First-principles data

1. Al(NMe2)3 adsorbed on α-cristobalite SiO2(101) with 4.9 single silanols per nm², coverage 0.61 per nm², reacted: AlC6H19N3 (with H from the surface, on O): rev-vdW-DF2//r2SCAN+rVV10 (remark: the same calculation in r2SCAN+rVV10 missed its lab check; counts from the monomer, though the vapour can be largely dimers; other products may be lower) E_ads for reactive adsorption from the gas phase (negative if exothermic) -2.99 eV
2. CO2 adsorbed on Si(100)-(2×1), with one H on each dimer atom, coverage 0.85 per nm², reacted: 1 of its O on 1 Si, its C on 1 Si, inserted into a surface bond, and in the surface 1 Si-Si bond opened: HSE06-D3//r2SCAN+rVV10 (remark: not checked against measurements; other products may be lower) E_ads for reactive adsorption from the gas phase (negative if exothermic) -0.30 eV